| Crystal | Symmetry | System | Method | Lowest optical phonon frequency at Γ (imaginary shown as negative) [cm-1] |
|---|---|---|---|---|
| Ni4CoSn | C2/m, No. 12 | - | SevenNet-0 (machine-learned potential) | 117.9 |
| Pb2Sn2STe3 | P4/mmm, No. 123 | - | PET-OMAD-S (machine-learned potential) | -116.9 |
| SnS2 (tin(IV) sulfide) | - | isolated sheet, -1.2% biaxial strain in its plane | LDA | 198.6 |
| Mg4Pt2PdCu | R-3m | - | PBEsol | 69.77 |
| LaAu2AgGa2 | P-3m1, No. 164 | - | PET-OMat-S (machine-learned potential) | 45.07 |
| C15 ScNi2 | - | - | PET-MAD-S 1.6 (machine-learned potential) | 122.6 |
| wurtzite magnesium telluride | - | - | PBEsol | 36.30 |
| Ca3OTe2 | P-3m1, No. 164 | - | PBEsol | -66.21 |
| Ti8Pt | I4/mmm, No. 139 | - | PBEsol | -94.50 |
| Ba2Mg6In | P-3m1 | - | HSE06 | 57.29 |
| TiNbSn2As2 | P4mm, No. 99 | - | PBEsol | 48.63 |
| C14H10 | P2_1, No. 4 | at 1.5 GPa | HSE06+D3(BJ) | 40.15 |
| BaAu3Ga | I4mm, No. 107 | - | MACE-MPA-0 (machine-learned potential) | 20.47 |
| Sc3Pd2Hg | P4/mmm, No. 123 | - | PBEsol | 61.55 |
| half-Heusler MgPtSn | - | - | rVV10 | 132.3 |
| C10H9NO2 | P2_1, No. 4 | at 2 GPa | r2SCAN+D3(BJ) | 48.82 |